First-principles data

Crystal  Space group  Functional  Density of states at the Fermi energy [per eV per atom]
NiCu5 intermetallic  Cm, No. 8  r²SCAN  0.45
hafnium iron phosphide (HfFeP)  Pnma, No. 62  r²SCAN  0.39
ZrIrCu2 intermetallic  I4/mmm, No. 139  r²SCAN  0.32
Cs3Bi2 intermetallic  C2/c, No. 15  r2SCAN+rVV10  0.59
Sc2Ni3Rh intermetallic  R-3m, No. 166  r²SCAN  0.92
Pd8CuIn2 intermetallic  C2/m, No. 12  r²SCAN  0.40
Sc4Ru3Rh intermetallic  I4/mmm, No. 139  r²SCAN  0.54
Cu3GeBr2F6  C2/m, No. 12  r2SCAN+U  0.19
Mg3In5Ga3 intermetallic  P-62m, No. 189  r²SCAN  0.39
Hf5PtZn4  P4/mmm  r²SCAN  0.50
Pd4Zn3Al2  C2/m  r²SCAN  0.26
Co13Ga3  Amm2  r²SCAN  0.46